PBEsol on r²SCAN+rVV10 geometries run on a free-standing (101) film of 8 cation layers cut from non-polar orthorhombic (Pbcn) Hf0.5Zr0.5O2, indexed on a 4.9 × 5.7 × 5.2 Å cell, Hf and Zr in alternate planes, with 3 H2O taken up on each face per 41 Å² cell (remark: not checked against measurements; sensitive to the arrangement of H) finished: abs. face-to-face vacuum-level offset = 0.00 eV